DFT results

Ta2CoIrGe2 [Pmc21, orthorhombic] / rSCAN (remark: doubtful: the average over energy may be far from the value at the Fermi level itself, and can even change the other way) / electronic DOS in a window of about ±0.4 eV centered on the Fermi energy: 0.391 states/eV per atom
SC16 GaAs [Pa-3], +0.8% biaxial strain in the (001) plane / HSE06 / strain energy: 1.192 meV atom⁻¹ / average of the two in-plane principal stresses (tension taken as positive): 1.123 GPa
In5AlP3Sb3 [P3m1, trigonal] / optPBE-vdW / B_0: 46 GPa
BaTa2O6 [C2/m] / MACE-MPA-0 (machine-learned potential) (remark: without LO-TO splitting) / highest Γ-point phonon frequency: 797 cm⁻¹